1. low-density a-InGaZnO4 model with ρ = 4.75 g·cm⁻³, O atom (bonded to 1 In, 1 Ga and 1 Zn; to 2 In, 1 Ga and 1 Zn without the defect; 1.90 Å from the defect) at interstitial H (charge -1; as a hydroxyl; nearest metals Ga at 2.3 Å, In at 2.6 Å, Zn at 3.0 Å, Ga at 3.1 Å and In at 3.1 Å): DFT (r2SCAN) (remark: such values missed their lab check; a learned potential made the glass; metals trap two of the electrons, and in HSE06 such forms are almost never as stable as charge +1) electric quadrupole coupling constant C_Q of the O-17 nucleus -3.74 MHz, quadrupolar asymmetry parameter η_Q 0.81
2. amorphous In-Ga-Zn-O (In:Ga:Zn = 4:1:1), O atom (bonded to 3 In and 1 Zn at 2.01 to 2.41 Å), defect-free, quenched sample 1: DFT (r2SCAN) (remark: such values missed their lab check; a learned potential made the glass) electric quadrupole coupling constant C_Q of the O-17 nucleus 1.55 MHz, quadrupolar asymmetry parameter η_Q 0.88
3. amorphous In-Ga-Zn-O (In:Ga:Zn = 5:1:3), O atom (bonded to 4 In; 3.86 Å from the defect) at an O vacancy (charge +2; the missing O was bonded to 3 In and 1 Ga; nearest metals In at 2.3 Å, In at 2.3 Å, Ga at 2.5 Å, In at 2.6 Å and In at 3.4 Å): DFT (r2SCAN) (remark: such values missed their lab check; a learned potential made the glass) electric quadrupole coupling constant C_Q of the O-17 nucleus 2.79 MHz, quadrupolar asymmetry parameter η_Q 0.65
4. amorphous In-Ga-Zn-O (In:Ga:Zn = 3:1:2), O atom (bonded to 2 In, 1 Ga and 1 Zn; 3.04 Å from the defect) at interstitial H (charge -1; as H on metal; nearest metals Zn at 1.8 Å, In at 1.8 Å, Ga at 2.3 Å, Zn at 2.6 Å and In at 3.5 Å): DFT (r2SCAN) (remark: such values missed their lab check; a learned potential made the glass; usually not the lowest form at this charge) electric quadrupole coupling constant C_Q of the O-17 nucleus 2.15 MHz, quadrupolar asymmetry parameter η_Q 0.37